First-principles data

Zr<sub>2</sub>Zn<sub>3</sub>Al<sub>3</sub> [No. 47], neutral Zn antisite on the Zr site (Zn<sub>Zr</sub>), relative to the pure elements, supercell of 32 atoms | r2SCAN+SOC | formation energy 3.28 eV
(100) ZrPd<sub>5</sub>Ag<sub>2</sub> surface [No. 139], thickness t = 10.1 Å | HSE06 | theoretical band gap 0.00 eV
ordered Cu<sub>2</sub>Te<sub>0.5</sub>Se<sub>2.5</sub> [No. 59] | r²SCAN | lattice constant a 7.716 Å | lattice constant b 8.280 Å | lattice constant c 6.563 Å
La<sub>3</sub>ScO [No. 221], neutral interstitial H (H<sub>i</sub>), cell size N<sub>atoms</sub> = 35 | r²SCAN | largest shift of a host atom 0.095 Å
Mg<sub>3</sub>Zn<sub>8</sub>Ga [No. 8], neutral vacancy on the Zn sublattice (V<sub>Zn</sub>) (site 2 of 6), relative to the pure elements, supercell of 36 atoms | PBEsol | formation energy 0.46 eV
La<sub>3</sub>MnGaS<sub>7</sub> [No. 173] | r2SCAN+rVV10 (remark: not the ground state) | largest spin moment on one atom 4.398 μB
Zr<sub>8</sub>C<sub>3</sub>N<sub>4</sub> [No. 12], neutral C antisite on the N site (C<sub>N</sub>) (site 3 of 3), cell size N<sub>atoms</sub> = 30 | r2SCAN+SOC | density of states within about 0.4 eV of the Fermi level 0.230 states/eV per atom
Sc<sub>6</sub>GeS<sub>5</sub> [No. 12], Se dopant on a S site (Se<sub>S</sub>) (site 3 of 3), 1 of 20 replaced | r2SCAN+rVV10 | substitution energy 0.73 eV